DFT results

| formula | symmetry | case | theory | remark | result |
|---|---|---|---|---|---|
| CdFeOS | R3m, No. 160 | - | optB88-vdW | - | Fermi velocity averaged over the Fermi surface 1.836 10⁵ m/s; electron spin polarization in an energy window around E_F -55.78 %; largest local magnetic moment (spin contribution) 3.316 μB |
| GaAlNAs | P3m1, No. 156 | -0.8% (0001) biaxial strain | GGA-PBEsol | doubtful | Fermi velocity averaged over the Fermi surface 4.461 10⁵ m/s |